Calculated properties

TiC (space group Fm-3m), He trapped at a vacancy of C by r²SCAN+rVV10 on rescaled r²SCAN geometries (remark: not checked against measurements) => log10 of the vacancy-to-host-atom ratio at which half of the helium is trapped at 100 °C -41.2, log10 of the vacancy-to-host-atom ratio at which half of the helium is trapped at 400 °C -22.5, log10 of the vacancy-to-host-atom ratio at which half of the helium is trapped at 800 °C -13.8
Pt (space group Fm3̄m), He bound to a monovacancy by DFT (r2SCAN) (remark: not checked against measurements; run without spin, though r2SCAN would give the crystal moments) => log10 of the vacancy-to-host-atom ratio at which half of the helium is trapped at 100 °C -50.6, log10 of the vacancy-to-host-atom ratio at which half of the helium is trapped at 400 °C -27.7, log10 of the vacancy-to-host-atom ratio at which half of the helium is trapped at 800 °C -17.2
NbAl3 (space group I4/mmm), He trapped at a vacancy of Al, the lowest of the inequivalent Al sites by RPBE on rescaled r²SCAN geometries (remark: not checked against measurements) => log10 of the vacancy-to-host-atom ratio at which half of the helium is trapped at 100 °C -31.3, log10 of the vacancy-to-host-atom ratio at which half of the helium is trapped at 400 °C -17.7, log10 of the vacancy-to-host-atom ratio at which half of the helium is trapped at 800 °C -11.5